Formula, Case, Method, Remark, Mean length of the stretching bonds [Å], Cartesian force constant between the bond's two atoms (along the bond) [eV/Å²], Share of the named motion in the band [%]
amorphous SiO2 with 4.1 OH per nm², "band of the symmetric N-C stretch of CH3 bonded to N (one mode per cell) at the reacting site before the step O-H* + (O)2Hf(C5H5)(NMe2)* → (O)3Hf(C5H5)* + HNMe2 (earlier: HfCp(NMe2)3 binds at O-H and loses NMe2 as HNMe2, then the grafted group loses NMe2 as HNMe2 to another O-H), 1.5 nm² cell", r²SCAN+rVV10, "one small patch, and a learned potential made the glass", 1.454, 19.8, 56